LaY5Ni4Au4 [P1] was studied in r²SCAN, where its average bond length from Y to its 8 closest atoms equals 3.015 Å. Within r²SCAN, M'-YTaO4 [P2/c] is found to have an average bond length from Y to its 8 closest atoms of 2.373 Å.